Calculated properties

Crystal & Space group & Case & Theory & Remark & Result & observed \\
\hline
TaCuGe & Pnma & - & r²SCAN & - & E$_f$ -0.21 eV atom⁻¹ & - \\
Cu2ZnGeTe4 & I-42m & - & r2SCAN+rVV10 & - & bandwidth of hyperbolic dispersion 0.00 eV; CIE 1976 a,b chroma 5; L* value 64; redness (a*) -4; yellowness (b*) -4; solar absorptance of a flat surface 66 % & - \\
Mn$_3$Pt$_5$ & Cmmm & - & r²SCAN & - & cell volume per atom 14.8 A^3/atom & - \\
Na4Cu3FeO8 & R-3m & - & r2SCAN+U, at 300 K with vibrations & - & atomic volume at 300 K with phonon contributions (r2SCAN+U) 10.38 A^3/atom & - \\
Sr3Ge2O7 & I4/mmm & - & r2SCANh & - & magnetization M 0.00 Bohr magnetons per atom & - \\
Li2CoGa8 & P4/mmm & (113) surface, no spin & r²SCAN & - & surface formation energy 0.84 J m-2 & - \\
HgCdPCl & Pmma & - & r2SCAN+rVV10 & - & theoretical density 5.74 g/cc; E$_{hull}$ (compound itself excluded from the hull) 52 meV/atom; cohesive energy per atom 2.29 eV atom⁻¹ & - \\
Sn2MoO6 & P42/mnm & - & HSE06 & - & calculated band gap 1.91 eV & - \\
Ta3SiC & Cmcm & (130) surface & r²SCAN & - & surface formation energy 1.89 J m-2 & - \\
Sc$_3$Ti$_5$N$_8$ & R-3m & - & r²SCAN & - & r2SCAN square-wire resistivity ρ (w = 8 nm, T = 300 K, any SOC correction included) 37.6 μΩ·cm; r2SCAN Drude scattering time τ of electrons at 300 K, including any SOC correction 7.2 fs; ρ$_{ph}$(77 K) from Ziman's formula (r2SCAN, with any SOC correction) 1.93 μΩ·cm; ω$_p$ (r2SCAN + SOC correction, if any) 5.26 eV; d ln ρ$_e$-ph/dT at T = 300 K (r2SCAN, SOC-corrected where applicable) 0.450 % per K; resistivity anisotropy ρ$_{max}$/ρ$_{min}$ (r2SCAN, with any spin-orbit correction) 1.05 & - \\
Fe$_2$O$_2$(TeO$_3$) & P2$_1$/c & - & r2SCAN+U & - & magnetization M 0.00 Bohr magnetons per atom & - \\
Sr4PdO6 & R-3c & - & r²SCAN & - & shear modulus G 56 GPa; Young's modulus 142 GPa & - \\
TlICl4 & Fddd & (001) surface & r²SCAN & - & surface formation energy 0.07 J m-2 & - \\
Y$_6$TeO$_{12}$ & R-3 & temperature: 300, mass of: Te, mass: 96.0 & Boltzmann equation in r2SCAN, with Te's mass set to 96 & - & relative coherence contribution to the lattice thermal conductivity at 300 K (BTE, r2SCAN, one element's mass changed) 6.77 %; 4-phonon to total scattering rate ratio τ$_{4ph}$⁻¹/τ$_{tot}$⁻¹ for heat-carrying modes with one element's mass rescaled (phonon BTE, r2SCAN, 300 K) 6.3 %; mean free path above which phonons carry half of the heat at 300 K (Boltzmann transport equation, r²SCAN, altered mass for one element) 49.0 nm; a-axis lattice thermal conductivity κ$_{lat}$ at 300 K with mass substitution on one element (r2SCAN, phonon BTE) 5.69 W/(m K); b-direction κ$_{ph}$ at 300 K from the Peierls–Boltzmann equation at the r²SCAN level, with one element assigned a different atomic mass 5.69 W/(m K); c-axis lattice thermal conductivity at 300 K from the Boltzmann transport equation in r2SCAN with the atomic mass of one element altered 7.43 W/(m K) & - \\
Sc2ZnN & P63/mmc & - & PBEsol & - & cell volume per atom 15.4 A^3/atom & - \\
GeHgLi₂O₄ & No. 121 & - & HSE06 & - & calculated band gap 2.63 eV & - \\
Sb$_4$S$_3$ & Pnma & - & r²SCAN & - & calculated minimum vertical gap between the valence and conduction bands 1.81 eV & - \\
Ba$_4$Bi$_2$O & I4mm & - & HSE06, with r2SCAN's spin-orbit correction & - & calculated photodiode E$_g$ 0.55 eV & - \\
Sc3TaRu4 & Im-3m & - & r²SCAN & - & shear modulus G 90 GPa; Young's modulus 233 GPa & - \\
LaRhIn$_5$ & P4/mmm & - & r²SCAN & - & theoretical density 8.00 g/cc; E$_{hull}$ (compound itself excluded from the hull) -15 meV/atom; cohesive energy per atom 3.63 eV atom⁻¹; total density of states (TDOS) at E$_F$ 0.33 per eV per atom & - \\
Y$_7$Ru$_2$Te$_2$ & Imm2 & - & HSE06 & the magnetic order is undecided & maximum magnetic moment on an individual atom 0.28 Bohr magnetons; J$_s$ 0.06 T; energy gain of the FM state over the most stable alternative spin configuration 4 meV per magnetic atom & - \\
BaNi$_2$Si$_2$ & Cmcm & - & r2SCAN, for the best-conducting or the mean polarisation & above a zero of ε1 at 0.81 eV that is too damped to count & lowest plasmon energy (best-conducting or mean polarization) 11.50 eV & - \\
AlF3 & R-3c & temperature: 300 & Boltzmann equation in PET-MAD, on a structure that the potential relaxed and DFT didn't & - & isotropic average of the lattice thermal conductivity κ$_l$ at 300 K from MLP-based BTE calculations 19.59 W/(m K); lattice contribution to the thermal conductivity at 300 K, maximum over all directions (Boltzmann transport, machine-learnt potential) 24.36 W/(m K); lowest principal lattice thermal conductivity (LTC) at 300 K from a phonon BTE calculation with a machine learning potential (MLP) 17.20 W/(m K); ratio of largest to smallest principal lattice thermal conductivity at 300 K from the phonon Boltzmann equation with a machine-learnt potential 1.42; directionally averaged lattice thermal conductivity κ$_L$ of the isotopically pure crystal at 300 K from the phonon BTE with an ML potential 19.59 W/(m K); phonon ⟨Γ/ω⟩ at 300 K (MLIP, BTE) 1.10 % & AlF3 (phase not stated): thermal conductivity = 0.31 W/(m K) (cross-plane, 0.194-0.544 um film on sapphire) \\
Mo6Fe7 & R-3m & - & r²SCAN & - & E$_f$ 0.13 eV atom⁻¹ & - \\